Q: What does VASP (LDA) give for Ge with an initial P concentration of 4×10²⁰ cm⁻³ to a depth of 15 nm and a bulk Ga concentration of 1×10¹⁷ cm⁻³ after 10 s of diffusion at 800 °C?
A: The active dopant at the surface is 7.38 10¹⁹ cm⁻³.

Q: What does VASP (LDA) give for Ge with an initial Ga concentration of 3.1×10²⁰ cm⁻³ to a depth of 30 nm and a bulk As concentration of 3×10¹⁷ cm⁻³ after 0.3 s of diffusion at 750 °C?
A: The active dopant at the surface is 29.4 10¹⁹ cm⁻³.